CeTe3, sheet, -1% biaxial strain in its plane by GGA-PBE -> E_vac − EF 4.48 eV